{"formula": "tetragonal ordered Ge₀.₂₅Si₀.₇₅", "sg": "P4̄m2", "case": "Mo_{Si}, at the 1c lattice site of an ordered alloy, surrounded by 4 silicon atoms averaging 2.36 Å from the site", "xc": "r²SCAN", "remark": "the spin is unsure", "number of unpaired electrons in the 0 charge state": 2, "number of unpaired electrons in the -1 charge state": 1, "Mo site-projected magnetic moment inside the PAW augmentation sphere, defect charge 0 [Bohr magnetons]": 1.61, "Mo site-projected magnetic moment inside the PAW augmentation sphere, defect charge -1 [Bohr magnetons]": 0.87}
{"formula": "decomposition of adsorbed CCHCHCCCO to adsorbed CCHCHCC and adsorbed CO on the Ir(211) surface", "xc": "optB88-vdW//rev-vdW-DF2", "remark": "not checked against measurements", "reaction energy with each species adsorbed separately [eV]": -1.45}
{"formula": "trigonal Ta₂N", "sg": "P3̄1m", "case": "bound Cl–vacancy pair, with the vacancy on the Ta site,, chlorine with 5 Ta and 4 N in its coordination shell", "xc": "r²SCAN", "remark": "not checked against measurements; the lowest interstitial has a host atom off its site, which may take a high barrier to reach", "interstitial Cl–vacancy binding energy without zero-point correction (positive = attractive) [eV]": 4.79, "interstitial Cl–vacancy binding energy including zero-point energy (positive = attractive) [eV]": 4.81}
{"formula": "gas-phase dissociative ionization e⁻ + TiCpBr3 → TiCpBr2⁺ + Br + 2 e⁻", "xc": "r2SCAN-D4//ωB97X-D3(BJ)", "remark": "not checked against measurements", "thermodynamic threshold energy at 0 K [eV]": 10.66}
{"formula": "reaction Ga(CH₃)₃(g) + SiH₂Cl₂(g) → Ga(SiHCl₂)(CH₃)₂(g) + CH₄(g)", "xc": "r2SCAN-D4//ωB97X-D3(BJ)", "remark": "not checked against measurements", "enthalpy of the singlet transition state relative to the separated reactants at 298 K [kJ mol⁻¹]": 109.7}
{"formula": "dissociation of adsorbed cyclo[CH(SiCl)CHCHCHCH] into adsorbed Cp and adsorbed SiCl on Ru/Si-terminated CsCl-type RuSi(110)", "xc": "harmonic transition-state theory on RPBE//rev-vdW-DF2", "log10 of the forward rate constant in s⁻¹ at 200 °C": 5.2, "log10 of the forward rate constant in s⁻¹ at 300 °C": 6.6, "log10 of the forward rate constant in s⁻¹ at 400 °C": 7.5, "log₁₀(k_−1/s⁻¹), reverse step, per site with θ = 1 for each reacting adsorbate, T = 300 °C": 9.4}
{"formula": "an isolated pair of neutral Ar and Cd atoms", "case": "lowest electronic state found, classical scattering by the repulsive part of the potential, Ar striking Cd at rest, by laboratory energy", "xc": "scalar-relativistic r2SCAN", "remark": "not checked against measurements", "S_n at 136 eV [eV Å²]": 223, "S_n at 407 eV [eV Å²]": 396, "S_n at 1355 eV [eV Å²]": 704}
{"formula": "MoI₃ on (110)-oriented tetragonal MoSi₂ with a mixed Mo/Si terminating layer", "xc": "rev-vdW-DF2", "vibrational zero-point energy change accompanying adsorption [eV]": 0.03, "net Bader charge of the adsorbate [e]": -0.81, "ΔΦ upon adsorption (1 adsorbate per 1.25 nm²) [eV]": 0.29, "largest harmonic frequency of the adsorbed species [cm⁻¹]": 265}
{"formula": "wurtzite CoO(0001) with 5.7 bridging OH per nm² (a model of native cobalt oxide)", "case": "inhibitor layer of butanethiol (bound by BuSH + OH* → C4H9S* + H2O), supercell area of 1.40 nm²", "xc": "r2SCAN+rVV10", "remark": "this method missed its lab check on layers' densities and losses", "θ_sat, until sites run out or further molecules gain over 1.0 eV less than the first [molecules per nm²]": 5.7}
{"formula": "gaseous InMe2(NHtBu)", "xc": "PBE0-D3(BJ)", "electric dipole moment [D]": 0.34, "HOMO eigenvalue [eV]": -6.07, "theoretical HOMO–LUMO gap [eV]": 5.54, "ZPE [kJ mol⁻¹]": 547.1, "S° at T = 298 K [J/(mol K)]": 479, "strongest infrared absorption peak, harmonic wavenumber [cm⁻¹]": 1264}
{"formula": "wet-etch step in which the Ge-O bond of the SiGe oxide model Ge(OH)₂F-OSiH₃ is acid-hydrolyzed with aqueous H₃O⁺", "case": "3 additional explicit H₂O, etchant at 1 mol L⁻¹, associative reaction path", "xc": "LC-ωPBE-D3(BJ)/SMD//B3LYP-D4", "remark": "this method missed its lab check; probably too high, as the hydronium must stay beside the bond", "Gibbs free energy of the product complex relative to the separated reactants at 25 °C [kJ mol⁻¹]": 48.6}
{"formula": "the gas-phase dissociation InMe2(NHMe) → InMe(NHMe) + CH3", "xc": "r2SCAN-D4//ωB97X-D3(BJ)", "remark": "not checked against measurements", "BDE(0 K) [eV]": 2.43}